First-principles data

Q: What does HSE06 on r2SCAN+rVV10 geometries give for a rhombohedral-stacked WSe2 bilayer in the AbA BcB configuration (compressed along the stacking direction at 8 GPa, stacking written bottom first, anions in caps) (remark: not checked against measurements)?
A: The energy difference between the two topmost valence bands at K is 160 meV and the atom-averaged electrostatic potential of the upper layer minus that of the lower layer is -125.0 mV.

Task: estimate the rev-vdW-DF2 with spin-orbit coupling result for a rhombohedral-stacked MoSe2 bilayer in the AbA BcB configuration (anion sites in capitals, lowest plane first, at a biaxial strain of +1%) (remark: not checked against measurements).
Answer: energy difference between the two topmost valence bands at K 65 meV and atom-averaged electrostatic potential of the upper layer minus that of the lower layer -56.1 mV

Q: What does rev-vdW-DF2 with spin-orbit coupling give for bilayer H-MoTe2 with 3R-type AbA BcB stacking (site order: bottom to top, uppercase = anion) (remark: not checked against measurements)?
A: The energy difference between the two topmost valence bands at K is 71 meV and the atom-averaged electrostatic potential of the upper layer minus that of the lower layer is -55.5 mV.